cubic LaPd₃S₄ in Pm3̄n | DFT-r2SCAN | B0: 108 GPa
rhombohedral Sc₈In₇IrF₄₈ in R3̄ | DFT-r2SCAN | B0: 14 GPa